Simulation summary

* InAlP2 in P-4m2, #115, As(Al) defect: r2SCAN meta-GGA arsenic Bader net charge at a total defect charge of +2 0.31 e, arsenic Bader net charge at a total defect charge of +1 0.37 e, arsenic Bader net charge at a total defect charge of 0 0.42 e, arsenic Bader net charge at a total defect charge of -1 0.28 e
* monoclinic HfO2, As(O) defect, Wyckoff 4e, neighbour shell 3 × Hf + 1 × O, d_avg = 2.19 Å: r2SCAN meta-GGA arsenic Bader net charge at a total defect charge of -3 -1.49 e
* Mg3CdTe4 in P-43m, interstitial As, an ordered alloy: r²SCAN+rVV10 arsenic Bader net charge at a total defect charge of +1 -0.18 e, arsenic Bader net charge at a total defect charge of 0 -0.69 e, arsenic Bader net charge at a total defect charge of -1 -1.04 e